First-principles data

Formula & Space group & System & Theory & Formation energy before relaxation [eV] & ΔM$_{tot}$ [μB] \\
\hline
La$_3$BiO$_6$ & R$\bar{3}$, no. 148 & Va$_{O}^{0}$ defect, site 18f at 0.03 0.22 0.4, O-rich & r²SCAN & 5.76 & 0.0 \\